Simulation summary

CoPdGe2Si2 (R3m), (11-20) surface, 5.9 Å film | SG4 | D(E) averaged from about 0.2 eV below to about 0.2 eV above E_F 0.547 states/eV per atom
cubic NiPdSb (F-43m, #216) | HISS | D(E) averaged from about 0.2 eV below to about 0.2 eV above E_F 0.429 states/eV per atom | mean carrier speed at the Fermi energy 10.14 10⁵ m/s